First-principles data

We ran r²SCAN on the (001) surface plane of Bi2Pd5Hf (I4/mmm) and found that its work function Φ is 4.1 eV.
We ran r²SCAN on the (001) surface plane of Sn2Zr (Fddd) and found that its work function Φ is 4.0 eV.
We ran r²SCAN on the (001) surface plane of Ti3O (Pmma) and found that its work function Φ is 4.2 eV.
When the (112) surface plane of Ir2YbGe2 (P4/nmm) is calculated with r²SCAN, the work function Φ is 4.3 eV.
When the (211) surface plane of Be2Mo (Fd-3m) is calculated with GGA-PBEsol, the work function Φ is 4.4 eV.
When the (301) surface plane of Ti16N17 (P-1) is calculated with r²SCAN+rVV10, the work function Φ is 3.0 eV.
We ran r²SCAN on the (101) surface plane of NiSc3 (Pnma) (without spin polarization) and found that its work function Φ is 3.1 eV.
When the (001) surface of CsLi2Au4 (P4/mmm) is calculated with r²SCAN, the work function Φ is 1.6 eV.
We ran r²SCAN on the (110) surface plane of ordered PdGe0.5Si0.5 (Pmc21) and found that its work function Φ is 4.7 eV.
We ran r²SCAN on the (001) surface plane of Pt2YK (P4/mmm) and found that its work function Φ is 1.4 eV.
We ran r²SCAN on the (301) surface of La2InGe2 (P4/mbm) and found that its work function Φ is 3.3 eV.
When the (201) surface plane of Ir2TbP (Pnma) is calculated with r²SCAN, the work function Φ is 3.9 eV.
When the (111) surface plane of ZnFe3C (Pm-3m) is calculated with r²SCAN, the work function Φ is 5.0 eV.
When the (001) surface plane of MnMgKAs2 (I-4m2) is calculated with r²SCAN, the work function Φ is 2.4 eV.
In the lab, CrSi2 (P6222) shows a work function of 3.9 eV (approximate mid-value of reported values). We ran r²SCAN on the (103) surface plane of chromium disilicide (CrSi2) (I4/mmm) (without spin polarization) and found that its work function Φ is 4.6 eV.
We ran r²SCAN on the (111) surface of MgCu3 (Pm-3m) and found that its work function Φ is 4.3 eV.
We ran r²SCAN on the (111) surface plane of Ga2Ni12FeSb (I4/mmm) and found that its work function Φ is 4.8 eV.
We ran r²SCAN on the (101) surface plane of Cu2AsO4 (I41/amd) and found that its work function Φ is 5.2 eV.
We ran r²SCAN on the (11-21) surface of SrZn5 (P6/mmm) and found that its work function Φ is 3.5 eV.
We ran r²SCAN on the (0001) surface plane of Mo3TaN6 (P63/mcm) and found that its work function Φ is 7.0 eV.
We ran r²SCAN on the (001) surface plane of BiPt3Fe2 (I4/mmm) and found that its work function Φ is 3.8 eV.
We ran r²SCAN on the (100) surface plane of ReTlO3 (C2/c) and found that its work function Φ is 3.2 eV.
When the (10-12) surface plane of Be2Hf (P6/mmm) is calculated with r²SCAN, the work function Φ is 4.0 eV.
When the (110) surface plane of IrOsTaMg (F-43m) is calculated with r²SCAN, the work function Φ is 4.5 eV.